Calculated properties

monoclinic Bi1 S6 Sb2 Sc1 in Cm was studied in rev-vdW-DF2, where its ΔE_mix vs. C2/m BiSbS₃ and C2/m ScSbS₃ equals 9.586 meV/atom.